DFT results

* CuInP2S6-type monolayer of CuBiP2S6 in its polar form, the polar form is taken with its dipole pointing up, in an applied vertical field D/ε0, positive upward, atoms held fixed, steps are vacuum above minus below, without the applied field's own drop: DFT-LDA (remark: not checked against measurements) electrostatic potential step at D/ε<sub>0</sub> = 2 V/nm 1322.9 mV